PBE+D3(BJ) run on Sb4SeS3I4 in Pm finished: average distance from Se to its 3 nearest neighbors = 2.736 Å, average distance from S to its 3 nearest neighbors = 2.627 Å